Ta₄Re (space group R3̄m, no. 166)
functional: RPA@r2SCAN
formation energy: -0.19 eV per atom

InAl₂P₂Sb (space group P3m1, no. 156)
functional: PET-MAD-S 1.6 (machine-learned potential)
elastic constant C44: 28.39 GPa
Poisson's ratio (Hill average): 0.294
Vickers hardness (empirical estimate): 4.601 GPa
longitudinal speed of sound in a polycrystal: 5.142 km/s
transverse speed of sound in a polycrystal: 2.777 km/s
elastic Debye temperature: 316.9 K

W₂CoPt (space group Pmm2, no. 25)
functional: HSE06
volume: 14.0 Å³ per atom

nickel ditelluride (space group Pa3̄, no. 205), with the lattice vectors of PdTe₂
functional: r2SCAN
mean distance to the nearest neighbour: 2.760 Å
mean distance from the Ni site to its 6 nearest neighbours: 2.760 Å

Cu₃TaSe₃Te (space group R3m, no. 160)
functional: r2SCAN
static dielectric constant: 7.3

GdCuMnGe₂ (space group I4̄m2, no. 119), biaxial ε∥ = -2.4%, (100) plane
functional: SevenNet-l3i5 (machine-learned potential)
volume: 17.1 Å³ per atom

Sr2Ga2Al2TeS7 (space group Cm), +2.4% uniaxial strain along [100], other dimensions held
functional: HSE06
theoretical smallest direct gap: 3.799 eV

Ag₃VSe₄ (space group P4̄3m, no. 215)
functional: PET-MAD-S 1.6+D3(BJ) (machine-learned potential)
bulk modulus: 21 GPa

M'-type lutetium orthotantalate
functional: r2SCAN
mean distance from Ta to its 6 nearest neighbours: 2.015 Å

Mg₂Cl₃Br (space group Pmm2, no. 25)
functional: LDA
theoretical smallest direct gap: 3.956 eV

Rh4AgLi (space group Pmmm), +2.4% shear strain between [010] and [001]
functional: HISS+SOC
density of states within about 0.2 eV of the Fermi level: 0.532 states/eV per atom
energy relative to the unstrained cell: 2.401 meV/atom
shear stress: 2.293 GPa

NaAgTe (space group Cmme)
functional: PBEsol+D3(BJ)
remark: doubtful: it relaxed to a cell whose proportions differ from the given one's by over 8%
formation energy: -0.29 eV per atom